Simulation summary

Compound & Space group & System & Theory & Remark & Result \\
\hline
S(OH)⁺ + O + 2e⁻ channel in electron ionization of gaseous SO(OH) & - & - & PBE0-D3(BJ)//ωB97X-D3(BJ) & not checked against measurements & 0 K thermochemical limit for the reaction 14.33 eV \\
germanium & Fd3̄m, No. 227 & ordered alloy with Si substituting for 1 of 2 Ge atoms, neutral GeSi cell of symmetry F-43m & PBEsol & - & mean a-axis lattice parameter in terms of the host cell 5.541 Å \\
m-zirconium oxide & - & Rh_Zr, net spin 0 μB at charge -1 and 1 μB at charge -2 & HISS & one charge is never the lowest (negative U); such barriers missed their lab check, and real ones can be far lower & electron capture barrier E_b (classical, CCD, initial charge state q = -1) 0.02 eV; Marcus electron-capture barrier, q = -1 0.01 eV \\
the reaction acac* + NH3* → Hacac* + NH2* on Ru(10-11) & - & Hacac: acetylacetone (enol), acac: acetylacetonate & RPBE//rev-vdW-DF2 & not checked against measurements & reaction energy relative to isolated adsorbed species, without coadsorbate interactions 0.45 eV \\
molybdenum monophosphide & P6̄m2, No. 187 & freestanding 0.48 nm (0001) film, 3 atomic layers, both faces P-terminated, 300 K, current along [11-20] & PBEsol on rescaled r2SCAN geometries & not checked against measurements; a lower magnetic state may have been missed & ballistic conductance per width G/W at -0.2 eV relative to the Fermi level 8.40 G₀/nm; ballistic conductance per width G/W at -0.1 eV relative to the Fermi level 7.96 G₀/nm; ballistic conductance per width G/W at +0.1 eV relative to the Fermi level 8.22 G₀/nm; ballistic conductance per width G/W at +0.2 eV relative to the Fermi level 8.22 G₀/nm \\
isolated neutral Na–W atom pair & - & lowest electronic state found, relative to the separate atoms & scalar-relativistic LDA & not checked against measurements & interaction potential at an internuclear distance of 0.25 Å 7751.0 eV; interaction potential at an internuclear distance of 0.3 Å 4943.1 eV; interaction potential at an internuclear distance of 0.35 Å 3282.7 eV; interaction potential at an internuclear distance of 0.4 Å 2272.2 eV; interaction potential at an internuclear distance of 0.45 Å 1621.5 eV; interaction potential at an internuclear distance of 0.5 Å 1177.7 eV \\
gaseous CHFCl2 & - & name: dichlorofluoromethane & B2GP-PLYP-D3(BJ)//ωB97X-D3(BJ) & not checked against measurements; not a one-electron transition, so may not be a spectrum's first strong band & VDE of the anionic complex of weakly interacting fragments 4.11 eV \\
F at the Σ9 (114)[1-10] symmetric tilt grain boundary in bcc Mo & - & one solute atom per 0.84 nm² & RPBE & only its sign in r2SCAN was checked against measurements & Rice-Wang change in work of separation per solute atom, solute at its most stable site on either fracture surface (negative if embrittling) -3.16 eV \\